DFT results

Compound & Case & Method & Smallest WBI between W and coordinated OH⁻ & Largest W–hydroxide Wiberg bond order & W–Ow Wiberg bond index (min) & Largest W–O(water) Wiberg bond index \\
\hline
aqueous [W(OH)4(H2O)2] & distorted octahedral, triplet & ωB97M-V/SMD//B3LYP-D4 with no outer waters & 0.68 & 0.80 & 0.25 & 0.28 \\